Calculations on the reaction SiH2Cl2(g) → SiHCl2* + H* (dissociative adsorption) at the two atoms of one dimer (bare Si and bare Si) on clean Si(001)-2×1, strained by +1.5% in its plane (2.44 nm² cell) with HSE06-D3(BJ)//r²SCAN+rVV10 (remark: r2SCAN+rVV10 missed its lab check on barriers) yield an Ea from the adsorbed state of 0.12 eV, an apparent activation energy (TS relative to the separated reactants) of -0.40 eV, an activation energy for the back reaction of 2.12 eV and a max(Ej − Ei) over all states i and later states j of the reaction path of 0.12 eV.

With ωB97M-V//r²SCAN+rVV10, we obtain for the etch step (*N)2(*NH)Si(NH2) + HF(g) → (*N)2(*NH)SiF + NH3(g) (HF replacing NH2) on β-Si3N4(0001) surface with 6.0 NH2 and 6.0 NH groups per nm² (1.50 nm² cell) (remark: r2SCAN+rVV10 missed its lab check on barriers) an Ea from the adsorbed state of 0.92 eV, an energy of the transition state relative to the isolated reactants of 0.24 eV and a reverse barrier from the adsorbed products of 1.53 eV.

Calculations on the etch step (*O)3SiF + H2O(g) → (*O)2SiF(OH) + *OH (H2O breaking the Si-O back bond) on amorphous SiO2 with 4.1 OH per nm² (at a site where one Si atom starts bonded to F at 1.58, O at 1.60, O at 1.61, O at 1.64 Å, 1.45 nm² cell) with HSE06-D3(BJ)//r²SCAN+rVV10 (remark: r2SCAN+rVV10 missed its lab check on barriers; a higher saddle may lie on the way; one patch of a glass that a learned potential made; one site of one small amorphous model; the reference surface relaxed to a lower form; the surface is metastable, as it has a lower form) yield an Ea from the adsorbed state of 1.28 eV, an energy of the transition state relative to the isolated reactants of 0.63 eV and an energy barrier for the back reaction of 2.09 eV.

Calculations on the reaction Cl* + H* → HCl(g) (recombinative desorption) at the two atoms of one dimer (Si-Cl and Si-H) on otherwise clean Si(001)-2×1, with one Ge atom in the nearest like top site that isn't bonded to the site (2.36 nm² cell) with RPBE//r²SCAN+rVV10 (remark: r2SCAN+rVV10 missed its lab check on barriers; a lower path may exist; no saddle was found) yield a ΔE‡ of 2.29 eV.

With rev-vdW-DF2//r²SCAN+rVV10, we obtain for the reaction O-H* + Si2Cl6 → O-Si(SiCl3)Cl2* + HCl (first ligand exchange; SiCl3 = trichlorosilyl) on hydroxylated monoclinic HfO2(001), with 7.6 bridging OH per nm² (1.06 nm² cell) (remark: r2SCAN+rVV10 missed its lab check on barriers; a higher saddle may lie on the way; a lower path may exist) an Ea from the adsorbed state of 1.66 eV, an apparent activation energy (TS relative to the separated reactants) of -0.13 eV, a ΔE‡_rev (referenced to an intermediate) of 1.55 eV and an overall activation energy, largest rise from any state to a later one, with desorption included of 1.66 eV.

Calculations on the reaction Si-O + H2O → Si-OH + H-O of one molecule with one Si-O bond in glassy Na2Si2O5 (mean over 3 typical bonds) with r²SCAN+rVV10 (remark: barely checked against measurements; a learned potential made the glass; probably about 0.2 eV too low, to judge by coupled cluster on molecules; the search is unsure in glasses with a metal; at some sites the attacked bond doesn't fully break; includes the molecule's move from another atom, where it may react more easily; at some sites a higher saddle may lie on the way) yield a ΔE‡ relative to the molecule's lowest minimum beside the bond of 1.52 eV.

With HSE06-D3(BJ)//r²SCAN+rVV10, we obtain for the etch step (*Ge)(*GeH)2GeH + H2O(g) → (*Ge)(*GeH)2Ge(OH) + H2(g) (H2O replacing H) on Ge(110) surface with each topmost Ge atom bonded to one H atom (1.36 nm² cell) (remark: r2SCAN+rVV10 missed its lab check on barriers) an Ea (from the adsorbed state) of 1.87 eV, an E(TS) − E(separated reactants) of 1.74 eV, a reverse barrier from the adsorbed products of 1.72 eV and an overall activation energy (maximum energy rise from any state to any later state, desorption included) of 1.87 eV.

With rev-vdW-DF2//r²SCAN+rVV10, we obtain for the reaction Ru(EtCp)(dmpd) → C14H19Ru* + H* (by C-H scission; Ru(EtCp)(dmpd) = (2,4-dimethylpentadienyl)(ethylcyclopentadienyl)ruthenium) on clean Ru(0001) (1.01 nm² cell) (remark: r2SCAN+rVV10 missed its lab check on barriers; a lower path may exist; crowded by its periodic images; the adsorbed molecule has a nearly broken bond) an activation barrier relative to the adsorbed state of 1.54 eV.

With r²SCAN+rVV10, we obtain for the reaction O-H* + Mo(NtBu)2(NMe2)2 → O-Mo(NtBu)(NHtBu)(NMe2)2* (Mo(NtBu)2(NMe2)2 = bis(tert-butylimido)bis(dimethylamido)molybdenum) on amorphous Al2O3 with 7.2 OH per nm² (2.22 nm² cell) (remark: this method missed its lab check on barriers; a lower path may exist; a proton moves first, over the path's highest saddle; includes a surface proton's move; one patch of a glass that a learned potential made; the slab has a lower form) an activation barrier relative to the adsorbed state of 0.01 eV.

Calculations on the reaction [C2H5O]* + Ru(dmbd)(CO)3 → [C2H5O]Ru(dmbd)(CO)2* + CO (Ru(dmbd)(CO)3 = tricarbonyl(2,3-dimethylbutadiene)ruthenium) at a full inhibitor layer of ethanol (bound by EtOH → C2H5O* + ½ H2; 6.7 per nm²), less one molecule per cell, on bare TiN(100) slab (1.78 nm² cell) with optB88-vdW//r²SCAN+rVV10 (remark: not checked against measurements; a higher saddle may lie on the way; an unconfirmed saddle; its electronic state is in doubt) yield an activation barrier relative to the adsorbed state of 2.67 eV.

With RPBE//r²SCAN+rVV10, we obtain for the etch step *Ga + *OH + HF(g) → *Ga-F + H2O(g) (HF turning OH into H2O) on OH- and H-covered (10-10) face of GaN (one OH on each topmost gallium, one H on each topmost nitrogen) (0.99 nm² cell) (remark: not checked against measurements) an Ea (from the adsorbed state) of 0.40 eV, an E(TS) − E(separated reactants) of -0.05 eV, a reverse barrier from the adsorbed products of 0.07 eV and an overall activation energy (maximum energy rise from any state to any later state, desorption included) of 0.40 eV.

With r²SCAN+rVV10, we obtain for the reaction O-GaCl2* + H2O → O-GaCl(OH)* + HCl (co-reactant's ligand exchange; following O-H* + GaCl3 → O-GaCl2* + HCl; the grafted Ga is bonded to one O and one OH of the surface) on amorphous InGaZnO4 surface with 6.9 OH groups per square nanometer (1.16 nm² cell) (remark: this method missed its lab check on barriers; one patch of a glass that a learned potential made; the barrier may be largely the molecule's release from another site) an activation energy Ea measured from the adsorbed state of 1.20 eV, a ΔE‡ relative to separated reactants of 0.20 eV, a reverse barrier from the adsorbed products of 0.01 eV and an overall activation energy (maximum energy increase from any state to any later state, including desorption) of 1.73 eV.

With r²SCAN+rVV10, we obtain for the etch step CHF3(g) → CHF2 (on 1 Cu) + F (on 3 Cu) (CHF3 breaking its C-F bond) on clean Cu(111) (0.88 nm² cell) (remark: not checked against measurements) an Ea from the adsorbed state of 1.70 eV, an energy of the transition state relative to the isolated reactants of 1.48 eV, an energy barrier for the back reaction of 1.43 eV and a largest cumulative energy rise between any state and a later one on the reaction pathway of 1.70 eV.